ordered Sn0.375Ge0.625 (P-43m) by GFN1-xTB (tight binding) -> volume 27 Å³/atom
ordered Ta0.5Nb0.5C (Pmmn) by PBE -> volume 11 Å³/atom
ordered GaSe0.5S0.5, two-dimensional crystal by PBE+D3(BJ) (remark: doubtful) -> hole mass (harmonic mean over directions) 2.400 m_e
antifluorite Na2Se, (110) biaxial strain, ε∥ = +2%, ε⊥ = 0 by GW (G0W0@PBE) -> calculated band gap 3.4 eV